Simulation summary

Q: What does r2SCAN-D4/SMD//B3LYP-D4 give for H<sub>3</sub>PO<sub>4</sub>-facilitated water attack on cluster-modeled SiO<sub>2</sub> (SiF<sub>3</sub>-OSi(OH)F<sub>2</sub>) with Si-O bond rupture in an aqueous medium (3 additional explicit H₂O, etchant at 1 mol L⁻¹, associative reaction path) (remark: this method missed its lab check)?
A: The product-complex free energy at 25 °C, referenced to the free reactants is 10.6 kJ mol⁻¹.

Task: estimate the ωB97M-V/C-PCM//B3LYP-D4 result for the Ge wet-etch step modeled by Ge-Ge cleavage of the Ge(GeH<sub>3</sub>)(OH)<sub>2</sub>-GeH<sub>3</sub> cluster with F⁻(aq) (2 additional explicit H₂O, etchant at 1 mol L⁻¹, associative reaction path) (remark: this method missed its lab check).
Answer: product-complex free energy at 25 °C, referenced to the free reactants 0.5 kJ mol⁻¹